Simulation summary

| Crystal | Symmetry | System | Theory | Remark | Result |
|---|---|---|---|---|---|
| Ti2PdSi2 | C2/m | Sn substituting for Si (next to 3 Pd, 1 Si and 5 Ti), 1 in 12 | r2SCAN+SOC | - | substitution energy 2.07 eV |
| (100)-oriented orthorhombic MoMn$_2$B$_4$ surface | Immm, #71 | t$_{film}$ = 4.5 Å | BEEF-vdW | doubtful: it includes the strain energy of another functional's geometry | surface energy 3.18 J/m^2 |
| NbPd6Cu | P4/mmm | neutral Pd-on-Cu antisite, 32-atom cell | r2SCAN | - | average outward displacement of the defect's nearest neighbors 0.023 Å; largest displacement magnitude among host-lattice atoms 0.027 Å |
| tetragonal Sr$_2$PtCu$_3$As$_4$ | P-4m2, #115 | substitutional lead impurity at the arsenic site ($\mathrm{Pb_{As}}$) (site 2 of 3), 12.5% Pb substitution | HSE12s | - | DOS near E$_F$ (about ±0.4 eV) 0.281 states/eV per atom |
| tetragonal MgLa$_9$Sn$_2$ | P4/mmm, #123 | neutral magnesium-on-tin antisite defect ($\mathrm{Mg_{Sn}}$), 24-atom host supercell, chemical potentials taken from the elemental phases | HSE06 | doubtful: it includes the strain energy of another functional's geometry | E$_f$ 1.94 eV |
| (100)-oriented monoclinic Mg$_3$Pt$_7$ surface | C2/m, #12 | t$_{film}$ = 20.8 Å | PBEsol | - | workfunction 4.20 eV |
| BaSnS3 | Pm-3m | - | SevenNet-l3i5 (machine-learned potential) | - | cell volume per atom 26.5 Å³ per atom |
| V4AgTe8 | F-43m | - | PBEsol | - | magnetization M 0.49 μB per atom |
| tetragonal Ta$_3$B$_2$ | P4/mbm, #127 | substitutional silver impurity at the tantalum site ($\mathrm{Ag_{Ta}}$) (6-fold site), substituted fraction x = 1/24 | HSE06 | - | substitution energy 5.00 eV |
| (100)-oriented orthorhombic Mg$_2$Ir$_2$Al surface | Immm, #71 | t$_{film}$ = 3.9 Å | r2SCAN | - | DOS near E$_F$ (about ±0.2 eV) 1.188 states/eV per atom |
| tetragonal Zr$_2$PdZn$_2$ | P4/mbm, #127 | - | MACE-MPA-0 (machine-learned potential) | doubtful: it relaxed to a cell whose proportions differ from the given one's by over 8% | formation energy from the elements -0.36 eV/atom |
| cubic Fe$_4$RhPt | F-43m, #216 | neutral iron-on-rhodium antisite defect ($\mathrm{Fe_{Rh}}$), 24-atom host supercell, chemical potentials taken from the elemental phases | r2SCAN+rVV10 | doubtful: it includes the strain energy of another functional's geometry | E$_f$ 0.69 eV |
| orthorhombic TaW$_3$Se$_6$Te$_2$ | Pmm2, #25 | - | r2SCAN+D3(BJ) | - | DOS near E$_F$ (about ±0.4 eV) 0.231 states/eV per atom |
| tetragonal MgZrZn$_2$ | P4/mmm, #123 | - | r2SCAN+SOC | - | formation energy from the elements -0.22 eV/atom |
| monoclinic ordered Sn$_{0.375}$Ge$_{0.625}$Se$_{0.625}$Te$_{0.375}$ | Cm, #8 | substitutional arsenic impurity at the selenium site ($\mathrm{As_{Se}}$) (site 1 of 4), substituted fraction x = 1/10 | r2SCAN+rVV10 | - | a 9.430 Å; cell length b 8.006 Å; lattice parameter c 12.15 Å; mean distance between the dopant and its 3 nearest neighbours 2.626 Å; relative change in mean atomic volume -0.917 % |
| Sc8CN3S3 | R-3m | neutral C-on-N antisite, 60-atom cell | LDA | - | DOS near E$_F$ (about ±0.4 eV) 0.373 states/eV per atom |
| monoclinic RbVOBr$_4$ | C2, #5 | neutral oxygen self-interstitial ($\mathrm{O_{i}}$), cell size N$_{atoms}$ = 28 | HSE06+D3 | doubtful: it relaxed to a cell whose proportions differ from the given one's by over 8% | theoretical max. energy gap near E$_F$ 1.721 eV; theoretical E$_{gap}$ (HOMO-LUMO) 1.721 eV |
| Mg3Cd3Zn2O8 | Amm2 | neutral Mg-on-Cd antisite (site 2 of 2), 32-atom cell, from the pure elements | r2SCAN | - | E$_f$ -3.17 eV |
| (010)-oriented orthorhombic Sc$_2$S$_3$ surface | Fddd, #70 | t$_{film}$ = 5.1 Å | HSE06 | - | mean distance to the closest neighbouring atom 2.471 Å; separation of the film's two opposite outermost atomic planes 3.171 Å; minimum distance between any two atoms 2.450 Å |
| WPt$_2$Ni | - | (100)-oriented film, approximately 10 Å in thickness, {110}-oriented in the parent tetragonal frame, palladium in place of the outermost nickel | PBEsol | - | DOS near E$_F$ (about ±0.2 eV) 0.716 states/eV per atom |
| monoclinic SrMnF$_5$ | C2/c, #15 | substitutional bromine impurity at the fluorine site ($\mathrm{Br_{F}}$) (site 1 of 3), substituted fraction x = 1/20 | r2SCAN | not the ground state | net spin magnetisation per cell 16 μB; largest local magnetic moment (spin contribution) 3.407 μB |
| (100)-oriented monoclinic SnSe$_3$ surface | P2$_1$/m, #11 | t$_{film}$ = 16.8 Å | LDA | doubtful: the gap is so narrow that the bands may be crossed or inverted | theoretical minimum direct energy gap 0.232 eV |
| (10-10)-oriented rhombohedral CuPtF$_6$ surface | R-3, #148 | t$_{film}$ = 5.8 Å | r2SCAN | - | mean distance to the closest neighbouring atom 1.876 Å; separation of the film's two opposite outermost atomic planes 6.758 Å; minimum distance between any two atoms 1.720 Å |
| (110)-oriented tetragonal VW$_3$Cr$_4$ surface | P4/mmm, #123 | t$_{film}$ = 4.2 Å | r2SCAN | - | DOS near E$_F$ (about ±0.2 eV) 1.362 states/eV per atom |
| (10-10)-oriented rhombohedral BaIrRh$_2$In$_4$ surface | R-3m, #166 | t$_{film}$ = 5.2 Å | r2SCAN+SOC | - | DOS near E$_F$ (about ±0.2 eV) 0.460 states/eV per atom |
| (010)-oriented orthorhombic LaPTe surface | Pnma, #62 | t$_{film}$ = 10.1 Å | r2SCAN+D4 | - | surface energy 0.90 J/m^2 |
| (100)-oriented monoclinic ordered AgIn$_{0.5}$Ga$_{0.5}$SeTe surface | C2, #5 | t$_{film}$ = 15.6 Å | PBEsol | - | EA 5.22 eV |
| monoclinic ScInZnSe$_3$ | P2$_1$/m, #11 | - | HSE06 | - | theoretical minimum direct energy gap 2.070 eV; reciprocal of the direction-averaged inverse hole effective mass 0.552 m₀ |
| monoclinic ordered GeSe$_{0.75}$Te$_{0.25}$ | P2$_1$/m, #11 | - | HSE06 | - | electron effective mass 0.26 m₀ |
| In5P3As2 | C2/m | Sn substituting for P (site 2 of 2), 1 in 9 | r2SCAN-L | doubtful: it includes the strain energy of another functional's geometry | substitution energy 0.68 eV |
| (11-20)-oriented hexagonal Ti$_4$AlSnC$_2$ surface | P-6m2, #187 | t$_{film}$ = 7.7 Å | PBEsol | - | surface energy 2.45 J/m^2 |
| orthorhombic Mg$_6$Sn$_5$Bi | Immm, #71 | - | r2SCAN+D3(BJ) | - | formation energy from the elements -0.10 eV/atom |